| Compound | Space group | Functional | Arithmetic mean of the Voigt and Reuss shear moduli [GPa] | E_Hill [GPa] | Elastic modulus C11 [GPa] | Elastic modulus C12 [GPa] | Elastic modulus C13 [GPa] | Elastic modulus C33 [GPa] |
|---|---|---|---|---|---|---|---|---|
| Mo3AlC2 | P63/mmc | PET-OMat-S (machine-learned potential) | 104.3 | 268.5 | 325.9 | 116.2 | 167.7 | 346.0 |
| KAgPtF6 | P312 | PET-MAD-S 1.6 (machine-learned potential) | 6.88 | 18.89 | 46.59 | 38.14 | 17.85 | 20.96 |